Computed values

According to r2SCAN, BaMg5Hg2 (Immm) has a formation energy of -0.28 eV/atom.
According to PET-MAD-S 1.6 (machine-learned potential), CsAsCl6 (R-3m) has an incompressibility of 11 GPa.
According to r2SCAN, Sr2YBiO2Te3 (Cm) has a reciprocal of the direction-averaged inverse hole effective mass of 0.575 m_0.
According to PET-OMAD-S (machine-learned potential), Mo2ZrTiSi4 (Pm) has a shear modulus (VRH average) of 98.41 GPa, a Hill Young's modulus E_H of 248.8 GPa, a Poisson's ratio (Hill) of 0.264, an aggregate compressional wave velocity V_P of 7.009 km/s, an aggregate shear-wave velocity V_S of 3.968 km/s and an elastic-constant Debye temperature T_D of 536.0 K.